Simulation summary

[r2SCAN+rVV10] HNMe2 adsorbed on fluorinated α-Al2O3(0001), with 5.1 terminal F and 5.1 bridging F per nm², adsorbed without dissociation, 0.73/nm² (remark: a bond of the surface opens): shortest bond from adsorbate N to surface Al = 1.98 Å, shortest hydrogen bond (N-H···F, from the adsorbate's H to the acceptor) = 1.96 Å, largest change in C-N bond length on adsorption = 0.041 Å, largest change in C-H bond length on adsorption = -0.013 Å
[rev-vdW-DF2] N(CH3)2 on Al-terminated Al3Ta(110) with 17.2 preadsorbed Al atoms per nm², simulation cell of 1.4 nm² in the surface plane: shortest bond from adsorbate N to surface Al = 2.00 Å, C-H bond length within the adsorbate = 1.10 Å, C-N bond length within the adsorbate = 1.49 Å
[rev-vdW-DF2] adsorbed N2H4 on bare Al(111), adsorbed without dissociation, 0.91/nm²: shortest bond from adsorbate N to surface Al = 2.10 Å
[rev-vdW-DF2] Al(Me-amd)(CH3)2 on the Al-terminated Ni2Al3(10-11) surface, Me-amd: N,N'-dimethylacetamidinate: shortest bond from adsorbate N to surface Al = 2.01 Å, shortest bond from adsorbate C to surface Al = 2.05 Å, longest Al-C bond length within the adsorbate = 2.47 Å, Al-N bond length within the adsorbate = 1.98 Å, longest C-N bond length within the adsorbate = 1.56 Å, C-C bond length within the adsorbate = 1.52 Å